Relaxed structures from a DFT study of amorphous Ru45Si30O25; melt-quenched

They can include metastable forms, forms that only their symmetry keeps from distorting, and reference structures, such as a clean host or a free molecule. Many lattices were held, and may come from another functional. Learned potentials proposed many of the starting structures, and made any amorphous part.

A cell of the glass (35 O, 63 Ru and 42 Si atoms), relaxed in PBEsol with its volume free:
140
Lattice="12.2519 0 0 0 12.2519 0 0 0 12.2519" pbc="T T T"
O 0.893 3.823 0.025
Si 4.864 0.355 0.07
Ru 11.153 3.511 0.123
O 2.462 10.714 0.167
Si 6.937 4.136 0.269
Si 8.463 11.704 0.255
Si 1.378 12.02 0.328
Ru 4.81 2.786 0.455
O 11.102 7.851 0.537
Si 0.392 7.266 0.577
Ru 8.911 7.144 0.675
O 1.418 8.487 0.74
Ru 6.283 10.669 0.717
O 3.902 6.079 0.849
Ru 6.648 8.224 0.913
Ru 2.82 1.547 1.037
Ru 6.838 1.101 1.177
Si 9.759 5.11 1.4
O 0.314 11.401 1.418
Ru 8.72 2.999 1.528
Ru 8.888 9.746 1.584
Si 11.178 1.864 1.692
O 0.777 6.227 1.751
Ru 3.76 11.461 1.823
Ru 0.972 2.962 1.915
Si 4.741 5.337 2.075
Ru 7.28 5.674 2.15
Ru 9.494 0.348 2.227
Si 4.821 9.35 2.281
Ru 6.22 3.319 2.529
Si 11.468 11.336 2.61
O 11.186 9.691 2.786
Ru 4.738 1.29 2.937
Ru 3.502 3.488 2.864
Si 7.857 8.08 2.961
O 3.619 8.268 3.046
Ru 10.867 3.933 3.077
Si 0.002 5.728 3.091
Ru 5.604 7.298 3.346
O 11.386 7.166 3.392
Ru 5.859 11.252 3.396
Ru 9.468 6.401 3.498
Si 8.218 10.941 3.528
Ru 2.231 1.321 3.606
Ru 7.229 1.115 3.736
Ru 11.758 1.52 3.913
Si 9.417 2.128 3.892
Si 11.786 8.67 3.898
O 1.128 8.723 3.967
O 0.194 11.639 3.999
Ru 8.261 4.226 4.072
Si 3.649 11.414 4.242
Ru 1.086 3.554 4.344
O 0.984 5.713 4.444
Si 2.682 8.57 4.398
Ru 5.336 5.11 4.657
Ru 8.841 9.107 4.824
Ru 6.274 9.162 4.784
Si 6.076 2.859 4.917
O 3.138 10.009 5.013
Ru 9.67 12.226 5.048
Ru 7.516 6.775 5.206
Ru 3.579 2.921 5.278
O 10.953 8.812 5.311
O 2.828 7.376 5.48
Ru 5.289 0.647 5.56
Ru 10.938 3.321 5.599
Si 11.959 12.056 5.663
Si 2.826 0.712 5.876
Si 3.533 5.929 5.912
Ru 7.228 11.267 5.949
Ru 9.657 5.526 6.013
Ru 8.296 1.977 6.063
Si 0.37 5.289 6.095
Ru 0.783 1.902 6.286
O 0.412 10.799 6.433
Ru 7.241 4.54 6.464
O 12.23 6.854 6.51
Si 10.744 7.598 6.54
Ru 2.282 4.116 6.926
Ru 5.663 6.878 6.865
Ru 7.361 8.84 6.943
Ru 6.06 2.481 7.336
Si 9.174 11.797 7.309
Ru 10.558 1.482 7.438
Si 9.359 3.569 7.479
Ru 4.659 4.561 7.73
O 4.525 10.53 7.698
Ru 3.733 1.608 7.8
Ru 8.152 6.534 7.821
O 10.616 8.641 7.817
Ru 5.879 12.194 7.907
Ru 11.952 3.672 7.952
Si 4.96 8.924 8.022
Si 0.734 10.52 7.998
O 0.925 8.92 8.06
O 3.458 8.318 8.283
Si 1.561 2.341 8.549
O 2.102 11.204 8.516
Ru 8.037 1.337 8.578
Si 9.165 8.728 8.646
Ru 7.769 10.71 8.75
O 11.795 11.139 8.9
Si 3.662 11.514 8.857
Ru 10.042 5.25 9.02
O 1.599 6.612 8.974
Si 2.025 8.19 8.981
Ru 7.727 3.995 9.144
Si 6.201 5.927 9.147
Ru 6.686 8.292 9.463
Si 5.805 1.87 9.581
O 11.958 4.91 9.574
Ru 9.939 2.723 9.784
Si 3.72 5.143 9.759
Si 0.974 5.692 10.141
O 1.65 2.105 10.217
O 4.009 10.531 10.197
Ru 9.28 0.04 10.379
O 2.207 4.57 10.419
Ru 8.994 7.13 10.37
O 1.879 8.877 10.441
Ru 3.74 1.377 10.508
O 3.638 6.619 10.525
Si 11.436 11.334 10.507
Ru 5.422 3.906 10.636
Si 5.547 10 10.669
Ru 6.647 12.166 10.708
Ru 7.752 2.297 11.135
O 11.498 9.781 11.134
Ru 8.131 9.704 11.154
O 0.499 12.063 11.191
Ru 9.087 4.673 11.335
O 0.588 6.525 11.423
Si 2.184 3.066 11.514
Ru 6.866 6.298 11.539
Si 10.286 8.778 11.571
Si 4.576 6.972 11.863
Si 2.435 9.16 11.922
Si 9.873 1.577 12.001
O 3.929 8.519 12.115

A cell of the glass (35 O, 63 Ru and 42 Si atoms), relaxed in PBEsol with its volume free:
140
Lattice="12.4597 0 0 0 12.4597 0 0 0 12.4597" pbc="T T T"
O 3.255 0.104 0.038
Ru 4.679 3.833 0.138
O 12.14 3.066 0.171
Si 3.795 8.986 0.152
O 11.146 0.769 0.431
Ru 2.545 4.996 0.388
O 9.062 9.504 0.417
O 6.84 7.997 0.463
O 4.695 10.337 0.577
O 11.825 6.601 0.78
O 12.237 9.158 0.881
Si 9.17 11.005 1.013
Si 5.938 1.841 1.116
Si 4.162 11.785 1.099
O 9.599 2.767 1.248
O 0.805 11.845 1.176
Si 11.161 2.137 1.279
O 2.573 8.905 1.285
O 5.312 0.354 1.557
Ru 0.743 3.879 1.805
O 10.599 10.971 1.798
Ru 4.476 5.744 1.939
Si 5.903 7.71 1.859
O 7.925 11.215 2.049
Si 12.34 6.044 2.247
Ru 3.373 3.594 2.317
O 9.022 5.589 2.287
Si 11.523 9.657 2.295
O 3.116 11.457 2.326
Ru 10.597 4.316 2.376
O 10.347 8.499 2.697
Si 1.482 11.718 2.653
Ru 5.956 3.58 2.753
Si 2.215 8.436 2.87
Ru 2.157 5.861 3.027
Ru 8.827 2.454 3.125
Si 1.637 2.445 3.397
Si 8.065 4.703 3.416
Ru 11.635 2.162 3.577
Si 7.758 11.764 3.587
Ru 10.229 6.552 3.663
Ru 6.259 6.207 3.781
Ru 6.349 9.035 3.759
Ru 4.022 7.507 4.102
Ru 0.475 10.153 4.125
Ru 3.086 10.36 4.246
Si 11.683 12.254 4.167
Ru 6.719 1.419 4.288
Ru 4.19 2.249 4.306
Ru 0.339 7.261 4.286
Ru 0.14 4.632 4.396
Ru 4.132 4.958 4.366
Si 8.26 7.98 4.533
Ru 1.486 0.495 4.674
Ru 9.423 0.559 4.684
Ru 10.51 8.849 4.698
Ru 10.098 4.093 4.777
Si 3.928 0.029 4.909
Ru 5.92 11.321 4.946
Ru 6.319 4.007 5.277
Ru 8.448 10.328 5.449
Si 4.676 9.329 5.547
Ru 1.781 3.129 5.664
Ru 2.05 5.848 5.73
Ru 8.335 5.864 5.656
Ru 8.296 2.535 5.9
Si 11.63 2.479 5.895
Ru 6.185 7.506 5.872
Ru 2.26 8.46 5.98
Ru 10.909 11.018 6
Ru 10.998 6.309 6.064
Si 12.361 8.744 6.077
Si 4.157 3.413 6.322
Ru 7.692 0.18 6.622
Ru 3.233 1.207 6.935
Si 1.461 11.974 6.894
Ru 4.857 5.595 7.045
Ru 6.028 2.1 7.109
Ru 10.194 1.073 7.193
Ru 0.112 4.481 7.154
Ru 8.218 8.343 7.247
Ru 3.427 10.654 7.176
Si 5.222 12.325 7.17
Ru 9.874 4.069 7.266
Ru 6.458 10.274 7.28
Ru 0.65 1.72 7.503
Ru 7.347 4.255 7.553
Ru 4.614 8.13 7.673
Ru 10.622 8.649 7.672
Ru 0.459 7.059 7.77
Ru 9.078 10.999 7.849
Ru 0.524 10.035 7.855
Ru 2.599 3.949 7.984
Si 6.972 6.513 7.981
Si 9.629 6.376 8.095
Si 11.675 12.041 8.132
Ru 8.257 2.117 8.468
Si 2.356 8.795 8.476
Si 11.285 2.725 8.592
Ru 2.89 6.484 8.565
Si 3.741 2.186 9.035
Ru 5.417 3.793 9.059
Si 0.989 5.177 9.277
Ru 6.477 8.612 9.31
Si 9.074 9.296 9.379
Ru 5.236 6.412 9.536
Si 11.976 8.316 9.487
Si 3.475 10.823 9.537
Si 6.202 10.946 9.601
O 9.562 6.13 9.743
Ru 11.106 10.51 9.786
O 4.803 11.724 10.04
O 11.232 2.714 10.228
Ru 3.985 8.591 10.21
O 2.23 11.648 10.218
O 8.504 1.508 10.278
O 3.242 1.695 10.515
Ru 3.413 4.779 10.504
O 8.168 8.668 10.649
O 7.247 11.709 10.577
O 0.216 4.907 10.723
O 11.41 8.017 11.019
Si 6.16 4.828 11.098
Si 2.664 6.925 11.102
Si 2.423 0.478 11.182
Si 9.178 5.652 11.246
Si 11.594 3.855 11.306
O 7.774 4.874 11.342
Si 7.933 0.487 11.399
O 11.799 11.186 11.407
O 0.914 0.916 11.544
O 1.292 7.55 11.727
O 10.298 4.652 11.814
Ru 4.771 6.794 12.189
O 9.16 6.916 12.263
Si 8.295 8.263 12.254
O 9.004 12.11 12.307
O 6.994 1.353 12.41
Si 12.31 7.872 12.378
Si 12.386 12.357 12.357

A cell of the glass (35 O, 63 Ru and 42 Si atoms), relaxed in PBEsol with its volume free:
140
Lattice="12.4098 0 0 0 12.4098 0 0 0 12.4098" pbc="T T T"
Ru 6.791 4.178 0.013
Si 6.917 1.411 0.237
Ru 9.428 7.343 0.161
O 12.363 2.295 0.331
O 2.649 4.399 0.292
Si 11.257 3.601 0.456
Ru 4.37 7.846 0.497
Ru 9.096 2.673 0.748
O 4.973 3.239 0.925
Ru 6.69 6.872 0.868
Si 8.729 5.261 1.018
O 2.062 0.666 1.157
Ru 1.616 7.535 1.246
Ru 8.908 12.325 1.211
Ru 5.231 11.835 1.341
Si 0.703 1.492 1.525
Ru 6.334 9.401 1.465
Ru 3.306 9.995 1.538
Ru 8.853 9.478 1.569
O 11.79 4.577 1.704
Ru 11.009 10.931 1.841
Si 0.924 9.902 2.038
Si 12.291 6.076 2.119
Ru 11.176 8.343 2.091
Si 3.13 12.316 2.283
O 12.017 0.591 2.4
Si 5.3 2.605 2.473
Ru 7.308 1.434 2.565
O 1.149 2.614 2.578
Ru 7.464 4.475 2.699
Ru 8.823 7.077 2.728
O 10.302 2.559 2.797
O 3.745 2.139 2.964
Si 2.482 6.203 3.02
Ru 4.817 8.226 2.999
Ru 7.517 11.192 3.045
O 2.688 4.569 3.052
Si 2.446 3.029 3.428
O 5.407 4.078 3.373
Si 5.191 10.604 3.393
Si 11.148 1.386 3.57
Si 8.814 2.938 3.587
O 4.064 6.412 3.664
Ru 7.138 8.604 3.718
Ru 2.488 8.997 3.703
O 2.299 12.399 3.731
Ru 0.653 7.246 3.967
Ru 9.612 9.55 3.951
Si 10.683 7.313 4.216
Ru 12.302 9.764 4.161
O 10.167 0.344 4.316
Si 4.851 5.185 4.417
Si 7.695 5.88 4.545
Si 6.851 0.568 4.723
O 12.078 1.944 4.715
Si 1.902 11.14 4.79
O 2.085 2.803 4.995
Si 10.649 11.325 4.995
O 9.423 2.899 5.124
O 5.255 0.819 5.234
O 6.086 5.879 5.245
Ru 4.207 9.761 5.336
O 3.88 4.536 5.503
Ru 6.849 10.419 5.492
Ru 8.78 7.621 5.622
Si 0.6 2.816 5.664
O 0.015 4.313 5.795
Si 0.633 5.848 5.85
Ru 6.07 8.009 5.922
O 7.737 1.086 6.132
Ru 1.604 8.974 6.067
Si 4.881 11.94 6.234
Ru 11.677 7.657 6.358
Si 8.915 2.207 6.495
Ru 0.034 10.954 6.55
Si 3.317 4.762 6.999
O 1.89 5.57 6.989
Ru 9.89 10.25 6.955
O 0.677 2.03 7.079
Ru 2.71 11.186 7.149
O 10.106 1.427 7.288
O 8.347 3.441 7.385
Si 0.95 0.445 7.452
Ru 7.667 9.072 7.456
O 5.792 3.308 7.61
Ru 7.614 11.754 7.631
O 3.228 3.277 7.669
Ru 5.391 9.956 7.692
Si 4.536 2.29 7.838
O 4.345 5.73 7.751
Ru 7.593 6.557 7.798
Si 3.372 8.873 7.81
Ru 9.741 7.751 8.005
Ru 1.453 7.551 8.149
Si 11.97 9.226 8.135
Si 9.921 12.362 8.063
Ru 4.736 0.191 8.515
Si 7.169 3.573 8.529
Si 11.735 6.673 8.727
O 11.954 5.053 9.018
Si 4.93 6.265 9.173
Si 6.893 0.869 9.29
Ru 9.087 9.8 9.384
Ru 11.385 11.136 9.446
Ru 1.965 0.033 9.47
Ru 6.373 8.062 9.465
Ru 1.495 9.81 9.494
Ru 3.817 10.642 9.726
Ru 6.749 10.625 9.836
Si 0.48 1.711 9.892
O 1.159 3.188 10.025
O 11.314 2.151 10.1
Ru 7.054 5.279 10.078
Ru 8.701 7.074 10.098
Ru 3.608 8.088 10.123
Si 0.375 4.564 10.326
Ru 8.914 12.218 10.318
Ru 10.931 8.366 10.353
Si 3.709 1.283 10.472
Ru 7.68 2.571 10.663
O 1.606 5.588 10.711
Ru 1.047 7.604 10.784
O 3.774 2.858 10.904
Si 9.886 1.884 10.974
Ru 5.633 0.124 11.164
Ru 9.145 4.763 11.252
Si 0.82 11.57 11.282
O 11.681 4.523 11.537
Ru 5.032 6.019 11.481
Ru 7.506 8.748 11.631
Ru 5.054 9.932 11.71
Si 2.342 9.425 11.817
Ru 9.795 10.157 11.751
Ru 3.18 11.787 11.969
Ru 11.063 12.22 11.988
Si 4.125 3.952 12.075
Si 2.64 5.987 12.095
Ru 12.247 9.64 12.276
Ru 7.373 11.13 12.306
Si 11.784 7.229 12.359
